Computed values

rev-vdW-DF2 predicts that the band of the scissor of SiH2 bonded to C and Ge (one mode per cell) at the reacting site after the step SiH3CH3(g) → SiH2CH3* + H* (at neighbouring atoms of two dimers in one row (bare Ge and bare Ge)) on clean Si(001)-(2×1) surface (slab model with a cell area of 2.4 nm²) (remark: not checked against measurements; the product may have lower forms) has an absolute IR intensity A per cell (E-field perpendicular to the surface) of 17 km/mol.